HSE06-D3(BJ)//r2SCAN+rVV10 run on a-SiO2 slab with 4.1 surface OH per nm², reaction [C5H9O2]* + Ru(tmm)(CO)3 → [C5H9O2]Ru(tmm)(CO)2* + CO (Ru(tmm)(CO)3 = tricarbonyl(trimethylenemethane)ruthenium) at a full inhibitor layer of pivalic acid (bound by tBuCOOH + OH* → C5H9O2* + H2O; 2.8 per nm²), 1.45 nm² of surface per supercell (remark: not checked against measurements; an unconfirmed saddle; one patch of a glass that a learned potential made; the slab has a lower form) finished: saddle-point energy relative to the isolated reactants = 1.53 eV, reaction barrier from the adsorbed state = 2.16 eV